Computed values

orthorhombic Co$_2$IrRh (space group Pmm2, no. 25)
functional: DFT-PBE
mean interatomic distance between rhodium and its 12 nearest neighbouring atoms: 2.622 Å

RuPt2RhNi2 (space group C2)
functional: DFT-PBEsol
mean interatomic distance between rhodium and its 12 nearest neighbouring atoms: 2.646 Å
mean interatomic distance between platinum and its 12 nearest neighbouring atoms: 2.650 Å